Computed values

Q: What does r²SCAN give for NaSr3TaO6 (R-3c) (at 300 K)?
A: The frequency below which heat is carried in 100 nm grains (50%) is 74 cm-1 and the frequency below which heat is carried in 100 nm grains (90%) is 207 cm-1.